Simulation summary

crystal; symmetry; system; theory; remark; result
Hf1 S4 Sn1; #11; 2D sheet, 2 ML; rev-vdW-DF2; -; ionization potential (IP) 6.74 eV
Ag1 Co2 Ni1; #99; -; MACE-MPA-0 (machine-learned potential); -; bulk modulus 150 GPa
Co4Al3Ga5; P-43m; -; BEEF-vdW; -; V/N 15.3 Å³/atom
La4AgZn3; P4/mmm; Pd substituting for Ag, 1 in 4; r2SCAN+D3(BJ)-ATM+SOC; -; N(E) within ~0.4 eV of EF 0.896 states/eV per atom
Al1 Ni5; #189; mercury at the aluminum position, 1 in every 6 substituted; PBEsol+DMFT; -; "highest long-lived on-site d-electron moment in the paramagnetic (PM) phase 0.218 μ_B; instantaneous d-shell moment (maximum over sites) 1.020 μ_B"
S1 Sb1 Sc4 Te3; #8; -; LDA; doubtful: it includes the strain energy of another functional's geometry; E_form -1.40 eV/atom
In3 La3 Rh2; #12; -; HSE06; -; calculated Eg 0.00 eV
Sc4RhCo2Zn; R-3m; -; PET-OMat-S (machine-learned potential); -; E_form -0.50 eV/atom
Al8 In1 (100) surface; #139; 17.6 Å thick; MS1; -; calculated Eg 0.00 eV
Cr1 V5; #65; -; r²SCAN; -; "a-axis length 4.050 Å; b-axis lattice constant 12.89 Å; cell length c 2.965 Å"
Al3 Sn1 Sr2; #166; calcium at the strontium position, 1 in every 8 substituted; N12-SX; -; N(E) within ~0.4 eV of EF 0.337 states/eV per atom
O9 Pb3 Sn1 Ti2; #8; -; GGA-PBEsol; -; V/N 12.8 Å³/atom
Mo₆SnSe₈ Chevrel phase; -; antimony at the tin position, 1 in every 4 substituted; MACE-MPA-0 (machine-learned potential); -; energy of substitution 0.99 eV
stannite-type Cu₂CdSnS₄; -; -; r²SCAN; -; "threshold energy for strong absorption (10 per micrometer) 1.581 eV; R at 589 nm 23.33 %; RI at 589 nm 2.596; extinction coefficient at 589 nm 0.782; RI at 193 nm 2.197; extinction coefficient at 193 nm 1.841"
Au2 In1 Zn2; #139; -; GGA-PBEsol; without LO-TO splitting; highest-frequency Γ mode without LO–TO splitting 193 cm-1
In1 Sn4 Sr1 (010) surface; #71; 7.0 Å thick; GGA-PBEsol; -; γ_surf 0.71 J/m2
As5 Ca8 S1; #82; neutral arsenic vacancy (site 2 of 2), 28-atom cell, μi = μi(pure element); GGA-PBEsol; -; E_f 1.59 eV
rock-salt NiO; -; antimony at the nickel position, 1 in every 16 substituted; GGA-PBEsol; "not the ground state; doubtful: two programs disagree under PBEsol"; "N(E) within ~0.4 eV of EF 0.754 states/eV per atom; cell spin magnetic moment 23.23 μ_B; largest on-site spin moment 1.335 μ_B"
Ba1 Bi1 Ge1 Pt2 (100) surface; #11; 4.8 Å thick; r2SCAN+SOC; -; calculated Eg 0.00 eV
Ni1 Pt8 (100) surface; #139; 8.2 Å thick; GAM; doubtful: it includes the strain energy of another functional's geometry; γ_surf 1.82 J/m2
Br6 Ga2 Pb1; #146; neutral lead on the gallium site (site 1 of 2), 36-atom cell, μi = μi(pure element); r2SCAN+rVV10; -; E_f 0.74 eV
Al1 Pt3; #221; sodium at the aluminum position, 1 in every 8 substituted; GGA-PBEsol; -; energy of substitution 2.70 eV
Be1 Cd4 S1 Te4; #8; -; r²SCAN; -; "a-axis length 7.626 Å; b-axis lattice constant 4.412 Å; cell length c 18.37 Å; mass per unit volume 5.430 g/cm^3; average nearest-neighbor distance 2.633 Å; mean separation ⟨d⟩ between cadmium and its 4 closest neighbors 2.748 Å"
h-W₂N₃; -; phosphorus at the nitrogen position (3-fold site), 1 in every 24 substituted; SCAN+rVV10; -; N(E) within ~0.4 eV of EF 0.318 states/eV per atom
Al1 La9 Sn2; #123; -; r²SCAN; -; "a-axis length 5.021 Å; cell length c 15.13 Å"
Al5 As3 Ga1 Sb3; #6; neutral arsenic vacancy (site 2 of 3), 24-site supercell; r²SCAN; -; "average outward displacement of the defect's nearest neighbors -0.106 Å; maximum change in position of a host atom 0.637 Å"
4H-SiC; -; lithium at the silicon position (site 1 of 2), 1 in every 16 substituted; r²SCAN; -; "a-axis length 3.086 Å; cell length c 10.15 Å; average bond length at the dopant site (4 nearest neighbors) 2.102 Å; lattice volume change on a per-atom basis 1.410 %"
ZnIn13P10As4; C2; -; HSE06; -; "calculated largest gap near EF 0.932 eV; calculated ε(lowest unoccupied) − ε(highest occupied) 0.000 eV"
La5 N1 O2 S3 Se1; #8; -; r²SCAN; -; E_form -2.82 eV/atom
InGa5Al2P8; Pm; neutral In-on-Ga antisite (site 4 of 5), 32-atom cell; GGA-PBEsol; -; "calculated largest gap near EF 1.317 eV; calculated ε(lowest unoccupied) − ε(highest occupied) 1.317 eV"
Hf1 P1 Ti1; #157; neutral titanium vacancy, 27-site supercell; SCAN; -; N(E) within ~0.4 eV of EF 0.533 states/eV per atom
NiIn3; P42/mnm; -; GGA-PBEsol; -; N(E) within ~0.4 eV of EF 0.475 states/eV per atom